- AlN(10-10) with coadsorbed OH and H, one on each first-layer Al and N atom, respectively, surface O atom (bonded to 2 H and Al; donating an H bond to Cl, donating an H bond to O; level with the adsorbate-free surface's top heavy atom) beside intact adsorbed AlCl3, adsorbed at a surface density of 1.08 × 10¹⁴ per cm²: PBEsol ΔSCF on r²SCAN+rVV10 geometries (remark: its lab check passed, but had no case like this; the surface is metastable, as it has a lower form; a bond of the surface opens) O 1s core ionization energy (relative to the vacuum level of the surface with no adsorbate, calibrated using one experimental peak) 538.61 eV
- reaction Rh(Me-amd)(CO)2* + O* → Rh(Me-amd)(CO)* + CO2* on Rh(111) precovered with 10.2 O per nm², 1.57 nm² cell, Me-amd: N,N'-dimethylacetamidinate: rev-vdW-DF2 (remark: the barrier may be too high, as the path starts above the reactants' lowest state; the barrier may be too low, as DFT didn't follow the whole path; a lower path may have been missed; DFT didn't follow the whole path) Rh-C bond length in the transition state (breaking bond) 1.95 Å, forming C-O bond distance at the TS 1.50 Å, absolute value of the transition-state imaginary frequency, frozen slab 95 cm^-1, net charge on the adsorbate at the saddle point (Bader partitioning) -0.15 e, ZPE difference between transition state and initial state -0.02 eV
- rhombohedral barium titanate, Se incorporated on the O sublattice (Se_O), chemical potentials referenced to the elemental phases: r²SCAN with HSE06 band edges (remark: not checked against measurements) defect formation energy with E_F halfway between the VBM and CBM 5.72 eV, stable charge state q at midgap E_F 0.00 e
- WN (tungsten mononitride) (Pm-3m, #221), Br bound to the W vacancy, Br coordinated by 3 W and 7 N, host N displaced from the lattice sites: r²SCAN (remark: rough, from a coarse k-mesh) relaxation volume 10.4 Å³
- initially bare Pd(111), after adsorbing 15.3 Br per nm², 0.79 nm² cell: rev-vdW-DF2//r²SCAN+rVV10 (remark: a rebuilt layer, which a real surface needn't reach; its electronic state is in doubt; r2SCAN+rVV10 missed its lab check on level shifts; r2SCAN+rVV10's magnetism here may be an artefact) WF 5.60 eV, work function shift with respect to the unmodified surface 0.10 eV
- hydroxylated (0001) surface of hexagonal La2O3 with 10.0 OH groups per nm², Zr atom (in C4H12N2Zr; bonded to 2 N, and to 3 O of the surface) of the adsorbed product of the step O-H* + O-Zr(NMe2)3* → (O)2Zr(NMe2)2* + HNMe2 (earlier: Zr(NMe2)4 binds at O-H and loses NMe2 as HNMe2), adsorbed at a surface density of 0.83 × 10¹⁴ per cm²: PBEsol ΔSCF on r²SCAN+rVV10 geometries (remark: its lab check passed, but had no case like this; one of several forms of this termination; the surface is metastable, as it has a lower form; its calibration, in a metal, may not carry over; the product may have lower forms; a little less sure, as it converged slowly; less sure for a transition metal in a compound) Zr 3d5/2 core ionization energy (relative to the vacuum level of the surface with no adsorbate, calibrated using one experimental peak) 183.43 eV
- Nb (Im-3m), Mn on Nb's site at the 1/2⟨111⟩ 71° mixed dislocation, Burgers vector 1/2⟨111⟩, line along ⟨111⟩, glide plane (110), one defect per 8.5 Å of line: PBEsol Mn nearest-neighbour distance at the dislocation core 2.39 Å, Loewdin partial charge of the manganese atom at the dislocation core 0.33 e, lowest-energy site to core center distance 1.5 Å, excess Voronoi cell volume at its preferred segregation site in the solute-free core -4.1 %
- amorphous Si3N4 surface terminated with 4.3 NH2 and 4.3 NH groups per nm², band of the antisymmetric Si-N stretch of N bonded to Hf and three Si (the lower in wavenumber of 2 such; one mode per cell) at the reacting site after the step N-H* + HfCl4 → N-HfCl3* + HCl, computational cell 1.2 nm² in area: rev-vdW-DF2 (remark: not checked against measurements; one small patch, and a learned potential made the glass; the product may have lower forms) IR intensity per cell from the dynamic dipole normal to the surface 10 km/mol
- α-alumina (R-3c, #167), Be incorporated on the Al sublattice (Be_Al), charge +1, spin 1, about C1 symmetry, nucleus: O with 3 Al at 1.81 to 1.86 Å, 2.63 Å from the atom with the most spin: HSE06 p contribution to the site's PAW-sphere spin magnetisation 0.049 electrons
- Si (silicon) (Fd-3m, #227), Si-site Ni at a perfect (undissociated) screw dislocation, Burgers vector 1/2⟨110⟩, line along ⟨110⟩, core structure: glide set, reconstructed with a double period, one defect per 15.4 Å of line: r²SCAN distance between nickel and its closest atom in the bulk, charge -1 2.25 Å, net charge on the nickel atom from Löwdin population analysis, for the bulk defect with total charge -1 0.61 e, local magnetic moment of Ni in the bulk host, charge state -1 (Hirshfeld partitioning) 1.00 μ_B
- amorphous oxide with a metal composition of In:Ga:Zn = 4:1:1, O atom (bonded to 1 In, 1 Ga and 1 Zn; to 2 In, 1 Ga and 1 Zn without the defect; 2.66 Å from the defect) at an O vacancy holding one H (charge -1; as H on metal; the missing O was bonded to 3 In; nearest metals In at 1.4 Å, In at 2.2 Å, In at 2.6 Å, In at 3.6 Å and Ga at 3.8 Å): r²SCAN (remark: such values missed their lab check; a learned potential made the glass; metals trap two of the electrons, and in HSE06 such forms are almost never as stable as charge +1; includes a lasting rearrangement of the glass) oxygen-17 quadrupolar coupling C_Q 5.04 MHz, quadrupolar asymmetry 0.25
- cassiterite (tin dioxide), Zn incorporated on the Sn sublattice (Zn_Sn), charge +1, spin 3/2, about Cs symmetry, nucleus: Zn with 3 O at 1.94 to 1.95 Å, part of the defect, 2.36 Å from the atom with the most spin: HSE06 (remark: a lower, rearranged state exists; the isotropic part lacks core polarization) ⁶⁷Zn principal hyperfine coupling constant (smallest in magnitude) -4.68 MHz, intermediate-magnitude principal value of the ⁶⁷Zn hyperfine tensor -5.22 MHz, largest-magnitude principal value of the ⁶⁷Zn hyperfine tensor -5.73 MHz
- (110) ZnF2 surface, ligand transfer F* + SiHCl(CH3)2 → H* + SiFCl(CH3)2, which hands H to a top Zn atom (originally bonded to 5 F), periodic surface cell, 1.65 nm² in area: transition-state theory on ωB97M-V//r²SCAN+rVV10 (remark: r2SCAN+rVV10 missed its lab check on barriers; a lower path may exist; the barrier may be largely the molecule's release from another site) common logarithm of the reaction frequency per free site in s⁻¹ at 150 °C, gas supplied at 1 Torr -3.5, common logarithm of the reaction frequency per free site in s⁻¹ at 250 °C, gas supplied at 1 Torr -2.9, common logarithm of the reaction frequency per free site in s⁻¹ at 350 °C, gas supplied at 1 Torr -2.4, log10 of the rate coefficient in s⁻¹ for crossing the activation barrier from the adsorbed state, 150 °C -3.1, log10 of the rate coefficient in s⁻¹ for crossing the activation barrier from the adsorbed state, 250 °C -0.2, log10 of the rate coefficient in s⁻¹ for crossing the activation barrier from the adsorbed state, 350 °C 1.7
- amorphous gallium zinc oxide with an atomic Ga:Zn ratio of 1:5, O atom (bonded to 1 Ga and 3 Zn at 1.85 to 2.29 Å), quenched sample no. 6, free of defects: r²SCAN (remark: such values missed their lab check; a learned potential made the glass) oxygen-17 quadrupolar coupling C_Q 3.31 MHz, quadrupolar asymmetry 0.28
- Ru(0001), with a quarter layer of O in hcp hollows (2×2), surface Ru atom (bonded to 9 Ru, and to C of the adsorbate; 1.2 Å below the adsorbate-free surface's top heavy atom; one of 2 alike) beside intact adsorbed NiCp2, coverage 0.99 per nm²: r²SCAN ΔSCF on r²SCAN+rVV10 geometries (remark: its lab check passed, but had no case like this; partly dissociated, with a bond stretched by over 18%) Ru 3d5/2 BE (vs. E_F, one-point calibration to experiment) 279.56 eV, binding energy offset of the ruthenium 3d5/2 photoemission peak from the substrate's own peak -0.43 eV, initial-state contribution to the substrate-referenced ruthenium 3d5/2 binding-energy shift -0.39 eV, final-state (screening) contribution to the Ru 3d5/2 binding energy shift from the substrate line -0.04 eV
- N on Si's site with added H near the interface of SiO2 on Si0.75Ge0.25(001) strained to Si, in the Si0.75Ge0.25, 2.4 Å away from interface 1: r²SCAN (remark: one site in one model; one charge is only metastable; includes a wider rearrangement of the stack; the same calculation in HSE06 missed its lab check) ε(+1/0) − E_VBM, Si0.75Ge0.25 -0.32 eV
- CH3CH* → CH2CH* + H* on θ-CuAl2(101) (Al/Cu-terminated): rev-vdW-DF2 C-H bond length in the transition state (breaking bond) 1.55 Å, absolute value of the transition-state imaginary frequency, frozen slab 994 cm^-1, net charge on the adsorbate at the saddle point (Bader partitioning) -1.06 e, ZPE difference between transition state and initial state -0.13 eV
- monoclinic HfO2 (P21/c), La on Hf's site next to Nb on Hf's site, charge +2, spin 1, about C1 symmetry, nucleus: Hf with 7 O at 2.00 to 2.42 Å, 7.44 Å from the atom with the most spin: PBEsol on HSE06 geometries Voronoi spin population of the atom -0.009 electrons
- precursor complex in the gas-phase ligand metathesis of SnHCl with AlH3 giving SnH2 and AlH2Cl, multiplicity: singlet: ωB97X-D3(BJ) length of the Sn–Cl bond that is cleaved in the reaction 2.36 Å, Mayer bond order of the Sn–Cl bond broken in the reaction 0.96, length of the Al–H bond that is cleaved in the reaction 1.74 Å, Mayer bond order of the Al–H bond broken in the reaction 0.50, r(Sn–H) for the bond made in the reaction 1.98 Å, Sn-H Mayer bond order (bond formed by the reaction) 0.44
- the aqueous equilibrium [Sn(H2O)5]²⁺ + I⁻ ⇌ [SnI(H2O)5]⁺: LC-ωPBE-D3(BJ)/SMD//B3LYP-D4 with no outer waters (remark: the same calculation in ωB97M-V/SMD missed its lab check; the method's mean absolute error on like measurements is 10.4 log units; a structure keeps a stray imaginary mode) base-10 logarithm of the binding constant K at 25 °C 4.2
- Sn atom inserted into amorphous LaAlO3, total cell charge 0, mean over cells of the lowest-energy site: HSE06 on r²SCAN geometries (remark: not checked against measurements; a learned potential made the glass) solution energy referenced to the isolated Sn atom -0.39 eV
- amorphous oxide with a metal composition of In:Ga:Zn = 1:4:1, O atom (bonded to 2 Ga and 1 Zn; 2.87 Å from the defect) at an O vacancy (charge 0; the missing O was bonded to 1 Ga and 2 Zn; nearest metals Zn at 1.5 Å, Ga at 1.7 Å, Zn at 1.9 Å, Ga at 3.2 Å and In at 3.6 Å): HSE06 on r²SCAN geometries (remark: such values missed their lab check; a learned potential made the glass; includes a lasting rearrangement of the glass) oxygen-17 quadrupolar coupling C_Q 4.75 MHz
- Cu in place of one Ti atom 2.2 Å below the Ti(0001) surface: rev-vdW-DF2 (remark: magnetic, but relaxed without spin) Δz of Cu from the topmost clean-surface atoms (positive outward) -2.33 Å, Δr(Cu) relative to the lattice site 0.16 Å, nearest-neighbor Cu–Ti distance 2.70 Å, AIM atomic charge q_Cu -1.25 e, largest host-lattice atomic displacement u_max 0.18 Å
- F on O's site in amorphous In-Ga-Zn oxide (In:Ga:Zn = 1:3:2), at an O site originally bonded to Ga at 1.82 Å, Ga at 1.88 Å, Zn at 1.94 Å: DD-PBE0 (remark: a learned potential made the glass; not checked against measurements; one site in one model) Fermi level, counted upwards from the conduction band minimum, at which the ion takes two electrons and parts into a neutral O vacancy and a distant ion (charge +1) -0.33 eV